MnB2O4 in #14 / DFT-HSE06 / ε∞: 3.22 / optical index n: 1.79 / optical birefringence: 0.024 / electronic zero-frequency reflectivity R(0): 0.081 / electronic polarizability αe: 5.92 Å³ per formula unit
Y2ZnRhO6 in #14 / PBEsol+U / ε∞: 8.79 / ε0 − ε∞: 14.3 / optical index n: 2.96 / optical birefringence: 0.371 / electronic zero-frequency reflectivity R(0): 0.246 / electronic polarizability αe: 19.4 Å³ per formula unit
NaNb3O8 in Pmmn / DFT-HSE06 / ε∞: 3.72 / optical index n: 1.93 / optical birefringence: 0.225 / electronic zero-frequency reflectivity R(0): 0.101 / electronic polarizability αe: 19.4 Å³ per formula unit
AgGa5Se4S4 in #111 / DFT-HSE06 / ε∞: 5.92 / optical index n: 2.43 / optical birefringence: 0.026 / electronic zero-frequency reflectivity R(0): 0.174 / electronic polarizability αe: 48.8 Å³ per formula unit
silica in #180 / DFT-r2SCAN (remark: has imaginary modes) / ε∞: 2.27 / optical index n: 1.51 / optical birefringence: 0.006 / electronic zero-frequency reflectivity R(0): 0.041 / electronic polarizability αe: 2.91 Å³ per formula unit / maximum polar-mode LO frequency ωLO: 1269 cm^-1; vs experiment: refractive index 1.54 (high (β) quartz, at 589 nm, mean index, high-temperature form), size of the birefringence 0.007 (β-quartz (high temperature), high-temperature phase); SiO2 (amorphous): electronic permittivity 2.15 (high-frequency dielectric constant)
Ba4Lu6O13 in #45 / DFT-r2SCAN / ε∞: 3.89 / ε0 − ε∞: 13.2 / optical index n: 1.97 / optical birefringence: 0.027 / electronic zero-frequency reflectivity R(0): 0.107 / electronic polarizability αe: 44.7 Å³ per formula unit
Sr2Zn2Sb2O in P63/mmc / DFT-HSE06 / ε∞: 9.26 / optical index n: 3.04 / optical birefringence: 0.607 / electronic zero-frequency reflectivity R(0): 0.255 / electronic polarizability αe: 29.6 Å³ per formula unit
Ag3TaTe2Se2 in #35 / DFT-HSE06 / ε∞: 5.62 / optical index n: 2.37 / optical birefringence: 0.063 / electronic zero-frequency reflectivity R(0): 0.166 / electronic polarizability αe: 35.3 Å³ per formula unit